Calculated properties

PBEsol gives Ir2P5O12 (C2/m) a density of 4.870 g/cm³, a mean distance to the nearest neighbour of 1.659 Å, a lattice constant a of 15.52 Å, a lattice constant b of 5.286 Å, a lattice constant c of 6.441 Å and a β of the conventional cell of 109.3 °.
HISS gives the yttrium manganese osmium silicide Y2Mn3OsSi4 (P-4m2) a calculated band gap of 0.00 eV.
AM05 predicts that MgZn2Se3 (I-4m2) has a calculated smallest direct gap of 1.668 eV.
HSE06 predicts that 1T-MnTe2 has a density of states within about 0.2 eV of the Fermi level of 0.336 states/eV per atom, a spin polarisation near the Fermi level of 59.45 % and a largest spin moment on one atom of 3.900 μB. In experiments on MnTe2 (pyrite, Pa-3), the ordered moment is 5 μB (for Mn).
PBEsol gives the lithium scandium hafnium oxide LiScHf2O6 (R3) a density of 7.219 g/cm³, a mean distance to the nearest neighbour of 2.039 Å, a lattice constant a of 5.318 Å, a lattice constant c of 14.22 Å and a mean distance from the Hf site to its 6 nearest neighbours of 2.081 Å.
MN12-SX gives the vanadium niobium oxide VNbO5 (P4/nmm) (+1.5% [100] uniaxial strain) a calculated band gap of 3.05 eV.
SevenNet-0 (machine-learned potential) predicts that SiSn (Pnnm) has a shear modulus (Hill average) of 16.72 GPa, a Young's modulus (Hill average) of 45.29 GPa, a Poisson's ratio (Hill average) of 0.354, a Vickers hardness (empirical estimate) of 2.525 GPa, a longitudinal speed of sound in a polycrystal of 4.106 km/s and a transverse speed of sound in a polycrystal of 1.950 km/s.
PBEsol gives RhPtAgAl (F-43m) a volume of 14.9 Å³ per atom.
PBEsol gives the magnesium mercury zinc sulfide Mg2HgZnS4 (I-42m) an electron effective mass of 0.19 electron masses.
r²SCAN predicts that Ca3LaSe4 (Cmmm) has a density of 4.461 g/cm³, a mean distance to the nearest neighbour of 2.972 Å, a lattice constant a of 8.478 Å, a lattice constant b of 11.98 Å, a lattice constant c of 4.215 Å and a mean distance from the Ca site to its 6 nearest neighbours of 2.978 Å.
HISS predicts that the lutetium carbide Lu2C (R-3m) has an elastic Debye temperature of 285.0 K.
LDA gives Kr (Fm-3m) a bulk modulus of 7 GPa. When Kr (fcc, Fm-3m) is measured, the bulk modulus is 3.5 GPa (0 K, adiabatic).